According to r2SCAN, titanium nickel arsenide (TiNiAs) [P63/mmc] (keeping the HfNiAs lattice) has a density of states within about 0.2 eV of the Fermi level of 0.713 states/eV per atom, a spin polarisation near the Fermi level of 6.89 % and a largest spin moment on one atom of 0.113 μB.

At the r2SCAN level, intermetallic BaPtAl2 [R3m] shows a density of states within about 0.2 eV of the Fermi level of 0.686 states/eV per atom, a mean Fermi velocity of 3.597 10⁵ m/s, a Drude plasma energy (mean over directions) of 3.795 eV, a Drude plasma energy (in the basal plane) of 4.124 eV, a Drude plasma energy (along c) of 3.032 eV and a resistivity times mean free path, ρλ (mean over directions) of 18.73 10⁻¹⁶ Ω m².